Ba4MnN4 (P-1)
functional: r²SCAN
effective mass of electrons at an angle of 2° to [011]: 0.40 m0
CB effective mass me* at 2° from the a* direction: 1.9 m0
effective mass of electrons at an angle of 17° to [011̄]: 4.4 m0

KNaO (No. 129)
functional: r²SCAN
in-plane (ab) electron effective mass: 0.38 m0
electron effective mass me* along the c direction: 0.41 m0

RaB₂C₂ (No. 140)
functional: r²SCAN
in-plane (ab) electron effective mass: 0.61 m0
electron effective mass me* along the c direction: 1.4 m0

CsHgPuS₃ (No. 63)
functional: r2SCAN+rVV10
electron effective mass me* along the c direction: 2.2 m0
electron mass parallel to the a-axis: 6.8 m0

GeAsS (No. 52)
functional: r2SCAN+rVV10
electron effective mass me* along the b direction: 0.48 m0
electron effective mass me* along the c direction: 0.51 m0
electron mass parallel to the a-axis: 0.60 m0

KTl5Br6 (C2/m)
functional: r2SCAN+rVV10
electron effective mass at 28° from the c axis: 0.38 m0
CB effective mass me* at 28° from the a* direction: 0.41 m0
electron effective mass me* along the b direction: 0.42 m0

TlRuCl6 (C2/c)
functional: r2SCAN+rVV10
electron effective mass me* along the c direction: 1.6 m0
electron effective mass me* along the b direction: 2.5 m0
electron effective mass perpendicular to the bc plane: 30 m0

C₁₁H₈N₄ (No. 11)
functional: r2SCAN+rVV10
electron effective mass me* along the b direction: 0.74 m0
effective mass of electrons at an angle of 25° to [101̄]: 2.1 m0
effective mass of electrons at an angle of 20° to [101]: 2.7 m0

AcNbO₄ (No. 88)
functional: r²SCAN
in-plane (ab) electron effective mass: 2.5 m0
electron effective mass me* along the c direction: 14 m0

NaSrInF₆ (No. 163)
functional: r²SCAN
in-plane (ab) electron effective mass: 0.62 m0
electron effective mass me* along the c direction: 0.64 m0

InVO₄ (No. 30)
functional: r²SCAN
electron effective mass me* along the c direction: 2.5 m0
electron effective mass me* along the b direction: 2.7 m0
electron mass parallel to the a-axis: 4.4 m0

Ba₂Cu₂CmNbO₈ (No. 123)
functional: r²SCAN
in-plane (ab) electron effective mass: 0.75 m0
electron effective mass me* along the c direction: 5.9 m0

ZnMnGeO4 (Pnma)
functional: r2SCAN+U
electron effective mass me* along the c direction: 0.31 m0
electron effective mass me* along the b direction: 0.34 m0
electron mass parallel to the a-axis: 0.37 m0

Na₂Mn(PO₄)F (No. 14)
functional: r2SCAN+U
electron effective mass me* along the b direction: 0.48 m0
conduction-band effective mass normal to the (001) plane: 0.52 m0
electron mass parallel to the a-axis: 0.53 m0

C₈H₈BiCl₃N₄ (No. 2)
functional: r2SCAN+rVV10
[101]-direction electron mass: 2.4 m0
me* at 2° from the (010) plane normal: 47 m0

YVF7 (P21/c)
functional: r2SCAN+U
electron m* at 9° relative to the a axis: 32 m0